{"compound": "Ga3Al4P2As5", "space_group": "I-4m2", "system": "Si substitutional on Al (SiAl) (next to 2 As and 2 P), substitution level 1/8", "method": "LDA", "remark": "doubtful: it includes the strain energy of another functional's geometry", "ΔE_sub [eV]": 1.6}
{"compound": "In2SbBi", "space_group": "P-4m2", "system": "Al substituting for In, 1 in 16", "method": "BEEF-vdW", "remark": "doubtful: it includes the strain energy of another functional's geometry", "ΔE_sub [eV]": 0.1}
{"compound": "Hf3Si2", "space_group": "P4/mbm", "system": "Bi substituting for Si, 1 in 12", "method": "HSE06", "ΔE_sub [eV]": 2.3}
{"compound": "Pt2Se3Te", "space_group": "P2/m", "system": "Bi substitutional on Te (BiTe), substitution level 1/4", "method": "MS-PBEl", "remark": "doubtful: it includes the strain energy of another functional's geometry", "ΔE_sub [eV]": 0.3}
{"compound": "TaSe2", "space_group": "Cm", "system": "I substitutional on Se (ISe) (site 1 of 2), substitution level 1/24", "method": "HSE06+D3(BJ)", "remark": "doubtful: the cell isn't fully relaxed", "ΔE_sub [eV]": -0.4}
{"compound": "MgCu2SiS2Se2", "space_group": "Fmm2", "system": "Sb substituting for Si, 1 in 4", "method": "PET-OMAD-S (machine-learned potential)", "ΔE_sub [eV]": 2.0}
{"compound": "TiPt2Ga", "space_group": "Pmmn", "system": "Zn substitutional on Ga (ZnGa), substitution level 1/8", "method": "r2SCAN", "ΔE_sub [eV]": 0.0}
{"compound": "BaCuSi2P3", "space_group": "P21/m", "system": "La substitutional on Ba (LaBa), substitution level 1/6", "method": "r²SCAN+SOC", "remark": "doubtful: it includes the strain energy of another functional's geometry", "ΔE_sub [eV]": 0.9}
{"compound": "CuAlI4", "space_group": "I-4", "system": "In substitutional on Al (InAl), substitution level 1/5", "method": "LAK", "remark": "doubtful: it includes the strain energy of another functional's geometry", "ΔE_sub [eV]": 0.4}
{"compound": "Zn3S2Se", "space_group": "P-4m2", "system": "N substitutional on S (NS) (site 2 of 2), substitution level 1/16", "method": "PET-OMat-S (machine-learned potential)", "ΔE_sub [eV]": 2.5}
{"compound": "Y4RuCu2Zn", "space_group": "R-3m", "system": "Co substitutional on Cu (CoCu), substitution level 1/8", "method": "PET-OMat-S (machine-learned potential)", "ΔE_sub [eV]": 0.3}
{"compound": "Sr2AuGe3", "space_group": "Fmmm", "system": "Zn substitutional on Ge (ZnGe) (site 2 of 2), substitution level 1/12", "method": "HSE06", "ΔE_sub [eV]": 0.5}